DFT results

When the gas-phase dissociation SiCpF3⁺ → SiCpF2 + F⁺ is calculated with ωB97M-V//ωB97X-D3(BJ) (remark: not checked against measurements), the dissociation energy at 0 K is 15.79 eV.
When the gas-phase dissociation SiH2F(NsBu2)⁺ → SiHF(NsBu2) + H⁺ is calculated with ωB97M-V//ωB97X-D3(BJ) (remark: not checked against measurements), the dissociation energy at 0 K is 9.54 eV.
We ran ωB97M-V//ωB97X-D3(BJ) on the gas-phase dissociation GeCl2(OH)2⁻ → GeCl2(OH)⁻ + OH (remark: not checked against measurements) and found that its dissociation energy at 0 K is 2.01 eV.
We ran ωB97M-V//ωB97X-D3(BJ) on the gas-phase dissociation Si(OMe)2⁺ → Si(OMe) + OCH3⁺ (rearranged) (remark: not checked against measurements) and found that its dissociation energy at 0 K is 3.38 eV.
We ran ωB97M-V//ωB97X-D3(BJ) on the gas-phase dissociation ReI5⁺ (rearranged) → ReI4 + I⁺ (remark: not checked against measurements; far from the other functionals; includes a large, rough spin-orbit shift; a ground state's spin is unsure) and found that its dissociation energy at 0 K is 3.21 eV.
When the SbCl2⁺ + I dissociation pathway of isolated SbCl2I⁺ is calculated with ωB97M-V//ωB97X-D3(BJ) (remark: not checked against measurements), the dissociation energy at 0 K is 0.78 eV.
When the gas-phase dissociation AlBr3(C2H4)⁺ → AlBr3⁺ + C2H4 is calculated with ωB97M-V//ωB97X-D3(BJ) (remark: not checked against measurements), the dissociation energy at 0 K is 1.33 eV.
When the gas-phase dissociation Nb(NtBu)⁻ → Nb + NtBu⁻ is calculated with ωB97M-V//ωB97X-D3(BJ) (remark: not checked against measurements; unsure, as CCSD(T) disagrees), the dissociation energy at 0 K is 5.69 eV.
When the gas-phase dissociation Sb(iPr)Cl2⁺ → SbCl2 + iPr⁺ is calculated with ωB97M-V//ωB97X-D3(BJ) (remark: not checked against measurements), the dissociation energy at 0 K is 0.79 eV.
We ran ωB97M-V//ωB97X-D3(BJ) on the gas-phase dissociation Sb(SH)3⁺ → Sb(SH)2 + SH⁺ (remark: not checked against measurements) and found that its dissociation energy at 0 K is 4.17 eV.
We ran ωB97M-V//ωB97X-D3(BJ) on the gas-phase dissociation SnCl(NH2)2⁺ → Sn(NH2)2⁺ + Cl (remark: not checked against measurements) and found that its dissociation energy at 0 K is 3.29 eV.
We ran ωB97M-V//ωB97X-D3(BJ) on the reaction HfCl4(NH3)⁺(g) → HfCl4⁺(g) + NH3(g) (remark: not checked against measurements) and found that its dissociation energy at 0 K is 2.35 eV.